Simulation summary

L12 LaPd3 was studied in r2SCAN+rVV10, where its crystallographic density Dx equals 10.43 g/cm^3, its decomposition energy (negative if stable) equals -70 meV atom⁻¹, its energy of cohesion equals 5.21 eV atom⁻¹ and its DOS at the Fermi level equals 0.23 per eV per atom.